DFT results

[r2SCAN] Ga11O15N (space group P1, #1): rigidity modulus = 89.9 GPa, Young modulus = 234 GPa, Poisson coefficient = 0.30, density = 6.07 g cm⁻³, bulk modulus (K) = 197 GPa, elastic anisotropy index Aᵁ = 0.88
[r2SCAN] ZnSnF4 (space group C2/c): 2p-projected electron count per F site in the occupied bands = 5.7, VBM-referenced center of mass of the occupied F 2p partial DOS = -4.23 eV
[r2SCAN] CaGa6Al2 (space group Immm): interband part of Im ε(ω) at a photon energy of 0.5 eV = 52, interband part of Im ε(ω) at a photon energy of 0.75 eV = 51, interband part of Im ε(ω) at a photon energy of 1 eV = 58, interband part of Im ε(ω) at a photon energy of 1.25 eV = 50, interband part of Im ε(ω) at a photon energy of 1.5 eV = 46, interband part of Im ε(ω) at a photon energy of 2 eV = 40
[r2SCAN] ScInGe (space group Cmcm, #63): Vzz at the Sc nucleus = 1.29 ×10²¹ V/m², asymmetry parameter of the electric field gradient at Sc = 0.55, magnitude of CQ(Sc) = 6.88 MHz, highest ν_NQR(Sc) = 1.43 MHz, Vzz at the In nucleus = -9.78 ×10²¹ V/m², asymmetry parameter of the electric field gradient at In = 0.65
[r2SCAN] MgTi4InC2 (space group P-6m2): minimum Ti–C interatomic distance = 2.11 Å, minimum Ti–In interatomic distance = 3.03 Å, distance between nearest magnesium atoms = 3.11 Å
[HSE06] Sr3SeS2 (space group Immm): calculated minimum direct energy gap = 3.70 eV, calculated band gap in the presence of spin-orbit coupling = 3.19 eV
[r²SCAN+rVV10] RbAl(NH2)4 (space group P4/n, #85): energy separation ΔE to the next valence band = 0.00 eV
[r²SCAN+rVV10] La5U2S12 (space group C2/m, #12): abs(m_spin) on U (SOC) = 1.39 Bohr magnetons
[r2SCAN] Y2VRu3 (space group P63/mmc, #194): volume-normalised absorption cross-section of a small spherical particle in water over 400–700 nm = 11 μm²/μm³, volume-normalised absorption cross-section of a small spherical particle in water over 700–1350 nm = 3.2 μm²/μm³
[r²SCAN+U+rVV10] MoCl4 (space group P-31m, #162): average electron effective mass = 13.00 m₀
[r2SCAN] B2 MgAu (space group Pm-3m, #221): elastic modulus c11 = 112 GPa, elastic modulus c12 = 82.6 GPa, elastic modulus c44 = 56.6 GPa
[r2SCAN] FeNiGa (space group P3m1, #156): resistivity × MFP, worst axis = 11.6 ×10⁻¹⁶ Ω m², spin polarization of the current = 89 %